[PBEsol] Re2RuB2 [P4/mbm]: volume = 10.7 Å³ per atom
[PET-OMat-S (machine-learned potential)] Co3 Fe2 Pt3 [P4mm, tetragonal]: elastic constant C44 = 120.9 GPa, Poisson's ratio (Hill average) = 0.254, longitudinal speed of sound in a polycrystal = 4.366 km/s, transverse speed of sound in a polycrystal = 2.506 km/s, elastic Debye temperature = 352.3 K
[PET-OMat-S (machine-learned potential)] Cu3 La1 Sn2 [P6/mmm, hexagonal]: shear modulus (Hill average) = 26.27 GPa, Young's modulus (Hill average) = 70.60 GPa, elastic constant C11 = 98.63 GPa, elastic constant C12 = 59.45 GPa, elastic constant C13 = 58.29 GPa, elastic constant C33 = 136.4 GPa
[r2SCAN+D3(BJ)] ordered Hf0.25Zr0.5Ti0.25Se2 [P2/m, monoclinic], +1% biaxial strain in the (100) plane: volume = 24.9 Å³ per atom